Within MACE-MPA-0 (machine-learned potential), A15 tungsten (110) (slab thickness = 4.4 Å) is found to have a specific surface energy of 3.5 J/m^2. When W (Im-3m) is measured, the mean surface energy is 3 J/m².
Within r²SCAN, a neutral lanthanum monovacancy (V_La) (site 2 of 2) in Ca1 La2 Se4 (P2/m, No. 10) (vs. pure elements, 28 atoms/cell) is found to have a ΔE_f of 9.3 eV.
N1 Sn1 Y2 (112̄0) (R3̄m, No. 166) (slab thickness = 3.5 Å) was studied in GGA-PBEsol, where its specific surface energy equals 1.0 J/m^2.
Within HSE, a neutral magnesium-on-strontium antisite (Mg_Sr) in Ca1 Mg1 P1 Sb1 Sr1 (Cc, No. 9) (30-atom host supercell) is found to have a computed largest energy gap near the Fermi level of 1.504 eV and a computed energy of the lowest unoccupied state relative to the highest occupied state of 1.504 eV.
Within LAK, Ag1 Cl3 Na2 (110) (I4/mmm, No. 139) (slab thickness = 11.1 Å) is found to have an electron affinity of 2.6 eV.
Within TM, Pd6 Sb3 Y2 (P31m, No. 157) is found to have a near-Fermi-level density of states (DOS, window half-width ≈ 0.4 eV) of 0.457 states/eV per atom.
Au1 Cs1 H3 (100) (I4/mmm, No. 139) (slab thickness = 9.3 Å) was studied in r²SCAN, where its electron affinity equals 2.0 eV.
Within LDA, ScAuGa (P31m) is found to have a near-Fermi-level density of states (DOS, window half-width ≈ 0.4 eV) of 0.366 states/eV per atom.
P1 Sb1 Sr2 Zn1 (Ima2, No. 46) was studied in MACE-MPA-0 (machine-learned potential), where its arithmetic mean of the Voigt and Reuss shear moduli equals 19.00 GPa, its Hill Young's modulus E_H equals 49.18 GPa, its highest phonon frequency at q = 0 for the cell used in the calculation equals 212.4 cm⁻¹, its excess enthalpy over a mechanical mixture of Ibam Sr₂ZnSb₂ and Ibam Sr₂ZnP₂ equals 39.32 meV atom⁻¹, its polycrystalline Poisson's ratio ν (Hill average) equals 0.294 and its polycrystalline longitudinal sound velocity equals 3.805 km s⁻¹.
Hf3 Mo2 Pd1 (010) (Cmmm, No. 65) (slab thickness = 13.7 Å) was studied in LDA (remark: doubtful: it includes the strain energy of another functional's geometry), where its specific surface energy equals 2.9 J/m^2.
Within PET-OMat-S (machine-learned potential), Al2 Si2 Yb1 (P3̄m1, No. 164) (remark: doubtful: it relaxed to a cell whose proportions differ from the given one's by over 8%) is found to have a cell volume per atom of 20 Å³/atom.
Ga4 Mg2 Y1 (001) (C2/c, No. 15) (slab thickness = 8.7 Å) was studied in GGA-PBEsol, where its average nearest-neighbour interatomic distance equals 2.625 Å, its height difference between the highest and lowest nuclei in the film equals 7.643 Å and its min. internuclear distance equals 2.438 Å.
Ba3 O6 Sc2 (I4/mmm, No. 139) was studied in HSE, where its computed bandgap energy equals 3.4 eV.
A neutral Pt vacancy (7-fold site) in Ca3Pt7Zn2 (C2/m) (36-atom cell, from the pure elements) was studied in GGA-PBEsol, where its ΔE_f equals 2.0 eV.
Oxygen replacing nitrogen (O_N) (site 2 of 4) in Al2 Ga5 N7 (Imm2, No. 44) (with 14.3% oxygen) was studied in r²SCAN, where its lattice parameter a equals 3.173 Å, its b-axis length equals 22.22 Å, its unit-cell parameter c equals 4.502 Å, its average nearest-neighbor distance at the 4-coordinate dopant site equals 2.014 Å and its relative variation of the volume per atom equals 2.147 %.
Au1 Ba2 La1 (P4mm, No. 99) was studied in PET-MAD-S 1.6 (machine-learned potential), where its lowest zone-centre optic mode frequency (negative when imaginary) equals 33.46 cm⁻¹.